Crystal & System & Method & Remark & lg of the substrate-to-substrate uptake rate ratio, Ru(0001) divided by SiOCH, T = 150 °C & lg of the substrate-to-substrate uptake rate ratio, Ru(0001) divided by SiOCH, T = 250 °C & lg of the substrate-to-substrate uptake rate ratio, Ru(0001) divided by SiOCH, T = 350 °C \\
\hline
bare Ru(0001) versus methylated amorphous SiO$_{2}$ (a model of SiOCH), with 2.8 Si-CH$_{3}$ and 1.4 OH per nm² & initial uptake of tricarbonyl(trimethylenemethane)ruthenium after the inhibitor (dimethylamino)trimethylsilane (100 Pa; a full layer wherever it stays), precursor at 10 Pa & transition-state theory on r2SCAN+rVV10 (no better than guessing on published processes) & this method missed its lab check on sticking probabilities; first steps on ideal surfaces, not a film's selectivity; one patch of a glass that a learned potential made; the slab may have a lower form; this approach missed its lab check on selectivity; uptake on Ru(0001) is rough; uptake on SiOCH may be too low & 6.8 & 5.3 & 4.3 \\